Simulation summary

We ran r2SCAN+rVV10 on La4Se3 (R-3m) and found that its log moment slope with log volume is 1.65 and its hydrostatic bulk modulus is 53.2 GPa. When MoFeAs (Pnma, #62) is calculated with r2SCAN, the log moment slope with log volume is 3.23 and the hydrostatic bulk modulus is 174 GPa. We ran r2SCAN on La5Co2Sn (I4/mcm) and found that its log moment slope with log volume is 2.44 and its hydrostatic bulk modulus is 43.6 GPa. We ran r2SCAN+rVV10 on SrAgVTe3 (P21/m, #11) and found that its log moment slope with log volume is 0.43 and its hydrostatic bulk modulus is 39.6 GPa. When CrTiO4 (P21/c, #14) is calculated with r2SCAN+U, the log moment slope with log volume is 1.15 and the hydrostatic bulk modulus is 243 GPa. We ran r2SCAN on Co3Al (Pmmn) and found that its log moment slope with log volume is 0.89 and its hydrostatic bulk modulus is 183 GPa. We ran r2SCAN on V4CrIr5 (P4/mmm, #123) and found that its log moment slope with log volume is 2.93 and its hydrostatic bulk modulus is 274 GPa. When Mg2ZnRuO6 (R3, #146) is calculated with r2SCAN, the log moment slope with log volume is -0.03 and the hydrostatic bulk modulus is 143 GPa.